Calculated properties

We ran HSE06 on Cs$_{2}$AuH$_{5}$ (I4mm, no. 107) and found that its theoretical band gap E$_{g}$ is 2.29 eV.
We ran HSE06 on FrCe(SO$_{4}$)$_{2}$ (P$\bar{3}$, no. 147) and found that its theoretical band gap E$_{g}$ is 4.92 eV.
We ran HSE06 on Pd3Au2Sn (Cmmm) and found that its theoretical band gap E$_{g}$ is 0.00 eV.
When GdYH$_{2}$Br$_{4}$ (P$\bar{6}$m2, no. 187) is calculated with HSE06, the theoretical band gap E$_{g}$ is 4.60 eV.
When NaZn$_{4}$As$_{3}$ (R$\bar{3}$m, no. 166) is calculated with HSE06, the theoretical band gap E$_{g}$ is 0.76 eV.
We ran HSE06 on CsNaP$_{3}$ (Fmmm, no. 69) and found that its theoretical band gap E$_{g}$ is 0.57 eV.
We ran HSE06 on CsCaPdF$_{6}$ (Imma, no. 74) and found that its theoretical band gap E$_{g}$ is 3.15 eV.
We ran r2SCAN on Fe7Ge4 (Cmcm) and found that its theoretical band gap E$_{g}$ is 0.00 eV.